compound & functional & remark & result \\
\hline
a-Ga$_{30}$Si$_{11}$Te$_{59}$ (at.%) & r2SCAN+rVV10 & a learned potential made the glass & harmonic heat capacity at 100 K 0.181 J/(g K); harmonic heat capacity at 150 K 0.211 J/(g K); harmonic heat capacity at 200 K 0.226 J/(g K); harmonic heat capacity at 250 K 0.234 J/(g K); harmonic heat capacity at room temperature 0.239 J/(g K); harmonic heat capacity at 400 K 0.244 J/(g K) \\
a-As$_{10}$Sb$_{20}$Te$_{17}$Se$_{53}$ (at.%) & r2SCAN+rVV10 & a learned potential made the glass & harmonic heat capacity at 100 K 0.201 J/(g K); harmonic heat capacity at 150 K 0.229 J/(g K); harmonic heat capacity at 200 K 0.242 J/(g K); harmonic heat capacity at 250 K 0.249 J/(g K); harmonic heat capacity at room temperature 0.252 J/(g K); harmonic heat capacity at 400 K 0.256 J/(g K) \\
a-In$_{20}$Ge$_{6}$Sb$_{21}$Se$_{53}$ (at.%) & r2SCAN+rVV10 & a learned potential made the glass & harmonic heat capacity at 500 K 0.260 J/(g K); harmonic heat capacity at 600 K 0.261 J/(g K) \\
amorphous Ta44Si31Hf25 oxide & r2SCAN+rVV10 & a learned potential made the glass & harmonic heat capacity at 500 K 0.406 J/(g K); harmonic heat capacity at 600 K 0.424 J/(g K) \\